Simulation summary

Crystal; Space group; Method; Volume [Å³ per atom]
SnTi3O8; #21; DFT-LDA; 11.8
La3P2S; Immm; DFT (PBEsol); 26.0